Computed values

[HISS] K3Pt2O4 in Cmcm, neutral Pt vacancy (site 2 of 2), 36-atom cell (remark: doubtful: the average over energy may be far from the value at the Fermi level itself, and can even change the other way): near-Fermi-level density of states (DOS, window half-width ≈ 0.4 eV) = 0.146 states/eV per atom
[AM05] trigonal SrCaCu2P2 in P-3m1, neutral point defect Ca_Cu, simulation box of 24 atoms: near-Fermi-level density of states (DOS, window half-width ≈ 0.4 eV) = 0.318 states/eV per atom